Calculated properties

CuF6KNa in No. 149 was studied in r²SCAN, where its average electron effective mass equals 42.00 m_e.

MgMnTe4 in No. 14 was studied in r2SCAN+rVV10, where its average electron effective mass equals 0.99 m_e.

Within r²SCAN, Ca6Cr2HN6 in No. 148 is found to have an average electron effective mass of 3.50 m_e.

AuMgRbTe2 in No. 67 was studied in r2SCAN+rVV10, where its average electron effective mass equals 0.42 m_e.

Within HSE06 + spin-orbit coupling, Cu2HgGeSe3S in Cm is found to have an average electron effective mass of 0.10 m_e.

CuS2Sc in No. 12 was studied in r²SCAN, where its average electron effective mass equals 1.10 m_e.

Within r2SCAN+rVV10, C6H2KN3O7 in No. 11 is found to have an average electron effective mass of 6.40 m_e.

BiF4Li in No. 88 was studied in r²SCAN, where its average electron effective mass equals 1.70 m_e.